DFT results

| compound | symmetry | system | functional | remark | maximum electron drift velocity (T = 250 K) [10⁷ cm/s] |
|---|---|---|---|---|---|
| SrCaP2 | P-62m | bands: hse06, direction: fastest, kelvin: 250, field: 100, length: 50 | ensemble Monte Carlo (on r²SCAN's valleys corrected by HSE06) | still rising where the simulation ends | 0.97 |